First-principles data

| crystal | system | method | remark | result |
|---|---|---|---|---|
| 2H-AlN | substitutional Li impurity at the Al site, charge 0, spin 1, about Cs symmetry, nucleus: Al with 4 N at 1.87 to 1.89 Å, 1.89 Å from the atom with the most spin, mean of 2 alike | HSE06 | the isotropic part lacks core polarization | a_iso(²⁷Al) -13.9 MHz; ²⁷Al dipolar hyperfine coupling b (A∥ = a_iso + 2b) 0.61 MHz |
| SiO2 on Si3N4 | Si atom (bonded to 1 O at 1.71 Å, 3 N at 1.75 to 1.81 Å and 1 Se at 2.44 Å; bonded to the added Se; 2.0 Å into the amorphous Si3N4 from the interface) at an N dangling bond (backed by two Si) with Se in place of the N (charge -2; 3.7 Å into the amorphous Si3N4 from the interface) in a stack | r2SCAN ΔSCF on HSE06 geometries | atoms' shifts narrowly missed their lab check; one small model of the interface; atoms move off their sites; the frozen core made Si's shifts 12% too large in test molecules | core-level shift (CLS) of Si 2p from its mean binding energy inside the pristine (defect-free) amorphous Si3N4 -1.52 eV |
| gaseous Rh(C5Me5)(C2H4) | name: (ethylene)(pentamethylcyclopentadienyl)rhodium | binary-encounter-Bethe (BEB) theory on G0W0 levels//ωB97X-D3(BJ) | not checked against measurements | peak value of the total electron ionisation cross-section Q_ion 41.7 Å²; electron kinetic energy at the ionisation cross-section peak (E_peak) 70 eV |
| gas-phase formation of GeH2F2 and H2 from GeH3F and HF by protonolysis | - | ωB97M-V//ωB97X-D3(BJ) | this method missed its lab check on activation energies | singlet TS enthalpy relative to isolated reactants (T = 298 K) 123.6 kJ mol⁻¹ |